Task: estimate the rev-vdW-DF2 result for Al/Rh-terminated RhAl(110) with one Rh atom 2.3 Å below the surface replaced by Ge (remark: metastable, as a structure with a displaced host atom lies lower).
Answer: signed vertical distance of Ge above the clean slab's top atoms -1.83 Å, Δr(Ge) relative to the lattice site 0.42 Å, distance from the germanium atom to its nearest rhodium neighbor 2.61 Å, distance from the germanium atom to its nearest aluminum neighbor 2.67 Å, Bader charge of the germanium atom -0.49 e and maximum host-atom displacement 0.43 Å

Q: What does rev-vdW-DF2 give for a single Ge-for-Ni substitution 0.5 Å under the mixed Ni–Si termination of NiSi(111) (b < a < c setting) (remark: a host atom moved far off its site)?
A: The signed vertical distance of Ge above the clean slab's top atoms is -0.38 Å, the Δr(Ge) relative to the lattice site is 0.26 Å, the distance from the germanium atom to its nearest nickel neighbor is 2.48 Å, the distance from the germanium atom to its nearest silicon neighbor is 2.58 Å, the Bader charge of the germanium atom is 0.04 e and the maximum host-atom displacement is 1.32 Å.

Q: What does rev-vdW-DF2 give for substitutional Ge at the Ni site 3.8 Å below the Si-terminated NiSi$_2$(111) surface?
A: The signed vertical distance of Ge above the clean slab's top atoms is -3.64 Å, the Δr(Ge) relative to the lattice site is 0.17 Å, the distance from the germanium atom to its nearest silicon neighbor is 2.52 Å, the Bader charge of the germanium atom is -0.37 e and the maximum host-atom displacement is 0.41 Å.

Task: estimate the rev-vdW-DF2 result for Ge in place of one Si atom in the top plane of the Si-terminated tetragonal MoSi2(112) surface.
Answer: signed vertical distance of Ge above the clean slab's top atoms 0.31 Å, Δr(Ge) relative to the lattice site 0.33 Å, distance from the germanium atom to its nearest silicon neighbor 2.65 Å, distance from the germanium atom to its nearest molybdenum neighbor 2.66 Å, Bader charge of the germanium atom 0.04 e and maximum host-atom displacement 0.08 Å

Q: What does rev-vdW-DF2 give for Ge in place of one Sc atom in the top plane of the Sc-terminated ScSi(010) surface (axes c < a < b) (remark: run without spin, though it may be magnetic)?
A: The signed vertical distance of Ge above the clean slab's top atoms is -0.07 Å, the Δr(Ge) relative to the lattice site is 0.07 Å, the distance from the germanium atom to its nearest silicon neighbor is 2.77 Å, the distance from the germanium atom to its nearest scandium neighbor is 3.08 Å, the Bader charge of the germanium atom is -0.03 e and the maximum host-atom displacement is 0.07 Å.

Task: estimate the rev-vdW-DF2 result for a substitutional Ge impurity at a lattice site 0.3 Å beneath the (10$\bar{1}$1) surface of Ru.
Answer: signed vertical distance of Ge above the clean slab's top atoms -0.08 Å, Δr(Ge) relative to the lattice site 0.22 Å, distance from the germanium atom to its nearest ruthenium neighbor 2.63 Å, Bader charge of the germanium atom 0.12 e and maximum host-atom displacement 0.07 Å

Task: estimate the rev-vdW-DF2 result for Ge in place of one Zr atom 4.6 Å below the Si-terminated ZrSi2(021) surface (axes c < a < b) (remark: metastable, as a structure with a displaced host atom lies lower).
Answer: signed vertical distance of Ge above the clean slab's top atoms -4.32 Å, Δr(Ge) relative to the lattice site 0.48 Å, distance from the germanium atom to its nearest silicon neighbor 2.60 Å, Bader charge of the germanium atom 0.03 e and maximum host-atom displacement 0.25 Å